Calculated properties

transition-state theory on HSE06-D3(BJ)//r2SCAN+rVV10 run on amorphous Si3N4 film surface with NH2 and NH site densities of 4.3 and 4.3 nm⁻², respectively, reaction N-H* + MoCl5 → N-MoCl4* + HCl at a full inhibitor layer of 1,2,4-triazole (bound by triazole + NH2* → C2H2N3* + NH3; 3.4 per nm²), less one molecule per cell,, 1.16 nm² cell, gas at 10 Pa (remark: not checked against measurements; an unconfirmed saddle; its edge-sharing tetrahedra may be unusually reactive; one patch of a glass that a learned potential made; the slab has a lower form; with estimated vibrations) finished: log10 of the net rate per site in s⁻¹, ignoring competing reactions (250 °C) = -0.7, log10 of the net rate per site in s⁻¹, ignoring competing reactions (400 °C) = 0.8, log10 of the net rate per site in s⁻¹, ignoring competing reactions (550 °C) = 0.5
transition-state theory on r2SCAN+rVV10 run on bare W(110), reaction SiH2(NEt2)2 → SiH(NEt2)2* + H* (SiH2(NEt2)2 = bis(diethylamino)silane) at a full inhibitor layer of (dimethylamino)trimethylsilane (bound by SiMe3(NMe2) → SiC5H14N* + ½ H2; 2.0 per nm²), less one molecule per cell,, 1.48 nm² cell, gas at 10 Pa (remark: not checked against measurements; assumes that the H is carried off; with estimated vibrations) finished: log10 of the net rate per site in s⁻¹, ignoring competing reactions (150 °C) = 4.3, log10 of the net rate per site in s⁻¹, ignoring competing reactions (250 °C) = 4.2, log10 of the net rate per site in s⁻¹, ignoring competing reactions (350 °C) = 4.2
transition-state theory on ωB97M-V//r2SCAN+rVV10 run on a-Al2O3 with a surface OH coverage of 7.2 per nm², reaction C3H9OSi* + H* → C3H10OSi at a full inhibitor layer of hexamethyldisilazane (bound by SiMe3(NHSiMe3) + H* → SiC3H9* + SiC3H11N; 2.7 per nm²), 1.11 nm² cell (remark: r2SCAN+rVV10 missed its lab check on layers' densities and losses; one patch of a glass that a learned potential made; the slab has a lower form) finished: log10 of the net rate per site in s⁻¹, ignoring competing reactions (150 °C) = 2.4, log10 of the net rate per site in s⁻¹, ignoring competing reactions (250 °C) = 5.5, log10 of the net rate per site in s⁻¹, ignoring competing reactions (350 °C) = 7.6, log10 of the net rate per site in s⁻¹, ignoring competing reactions (450 °C) = 9.1
transition-state theory on r2SCAN+rVV10 run on bare (111) face of copper, reaction SiMe(NMe2)3 → SiMe(NMe2)2* + NMe2* (SiMe(NMe2)3 = tris(dimethylamino)(methyl)silane), 0.88 nm² cell, gas at 10 Pa (remark: this method missed its lab check on sticking probabilities; crowded by its periodic images; the product can fall back, so it assumes a further step that takes 1 s; with estimated vibrations) finished: log10 of the net rate per site in s⁻¹, ignoring competing reactions (150 °C) = -7.3, log10 of the net rate per site in s⁻¹, ignoring competing reactions (250 °C) = -7.6, log10 of the net rate per site in s⁻¹, ignoring competing reactions (350 °C) = -8.7, log10 of the net rate per site in s⁻¹, ignoring competing reactions (450 °C) = -9.5
transition-state theory on r2SCAN+rVV10 run on H-terminated Si(100)-(2×1), one H per surface dimer atom, reaction [C4H9O3P]H* + HfCl4 → [C4H9O3P]HfCl3* + HCl at a full inhibitor layer of butylphosphonic acid (bound by BuPO3H2 + H* → PC4H10O3* + H2; 5.1 per nm²), less one molecule per cell,, 1.18 nm² cell, gas at 10 Pa (remark: not checked against measurements; from a constrained structure, not a true saddle; the products lie above the transition state; with estimated vibrations) finished: log10 of the net rate per site in s⁻¹, ignoring competing reactions (150 °C) = -1.7, log10 of the net rate per site in s⁻¹, ignoring competing reactions (250 °C) = -1.4, log10 of the net rate per site in s⁻¹, ignoring competing reactions (350 °C) = -1.1
transition-state theory on rev-vdW-DF2//r2SCAN+rVV10 run on bare (110) face of molybdenum, reaction HfCl4 → HfCl3* + Cl* at a full inhibitor layer of (dimethylamino)trimethylsilane (bound by SiMe3(NMe2) → SiC5H14N* + ½ H2; 2.0 per nm²), 1.54 nm² cell, gas at 10 Pa (remark: not checked against measurements; from a constrained structure, not a true saddle; other bonds change too; the inhibitors move aside, over an unknown barrier; the rate leaves out the wait in a deeper state, so may be far too fast; the top may be a constrained point on the way into the layer; with estimated vibrations) finished: log10 of the net rate per site in s⁻¹, ignoring competing reactions (150 °C) = -0.7, log10 of the net rate per site in s⁻¹, ignoring competing reactions (250 °C) = -0.7, log10 of the net rate per site in s⁻¹, ignoring competing reactions (350 °C) = -1.4
transition-state theory on HSE06-D3(BJ)//r2SCAN+rVV10 run on hydroxylated m-ZrO2(-111) with 4.5 bridging OH/nm², reaction butanal → C4H7O* + H* (as an enolate), 1.33 nm² cell, gas at 10 Pa (remark: r2SCAN+rVV10 missed its lab check on sticking probabilities; a by-product's leaving isn't counted; includes a rearrangement of the surface; the product can fall back, so it assumes a further step that takes 1 s; with estimated vibrations) finished: log10 of the net rate per site in s⁻¹, ignoring competing reactions (150 °C) = -3.8, log10 of the net rate per site in s⁻¹, ignoring competing reactions (250 °C) = -5.7, log10 of the net rate per site in s⁻¹, ignoring competing reactions (350 °C) = -7.1, log10 of the net rate per site in s⁻¹, ignoring competing reactions (450 °C) = -8.1
transition-state theory on optB88-vdW//r2SCAN+rVV10 run on a-SiO2 with a surface OH coverage of 4.1 per nm², reaction Ru(acac)2(CO)2 → Ru(acac)2(CO)* + CO (Ru(acac)2(CO)2 = bis(acetylacetonato)dicarbonylruthenium) at a full inhibitor layer of bis(dimethylamino)dimethylsilane (bound by SiMe2(NMe2)2 + H* → SiC4H12N* + C2H7N; 2.1 per nm²), less one molecule per cell,, 1.45 nm² cell, gas at 10 Pa (remark: not checked against measurements; an unconfirmed saddle; one patch of a glass that a learned potential made; the reference layer relaxed to a lower form; the slab has a lower form; with estimated vibrations) finished: log10 of the net rate per site in s⁻¹, ignoring competing reactions (150 °C) = -17.6, log10 of the net rate per site in s⁻¹, ignoring competing reactions (250 °C) = -13.1, log10 of the net rate per site in s⁻¹, ignoring competing reactions (350 °C) = -11.6